Computed values

formula; space group; method; density of electronic states at εF [per eV per atom]
Y7Rh2Pd2; Imm2, #44; r²SCAN; 0.79
Ni; I4/mmm, #139; r²SCAN; 1.02
Mg2Au8Ge; Immm, #71; r²SCAN; 0.29
Sr2MgGa3Ge4; P-4m2, #115; r²SCAN; 0.26
BaOsO3; Pm-3m, #221; r²SCAN; 0.20
fluorite-type PtIn2; -; r²SCAN; 0.37
Pd2Pt3Ge2; C2/m; r²SCAN; 0.36
K5CdF8; I-4; r²SCAN; 0.77
V4Rh5Pt4; I4/m, #87; r²SCAN; 0.81
Mg6AgIn3; P2_1/m, #11; r²SCAN; 0.36
ordered Mg1.5Zn4.5Al; Immm, #71; r²SCAN; 0.28
RhNb5Te12; C2/m, #12; r²SCAN+rVV10; 0.44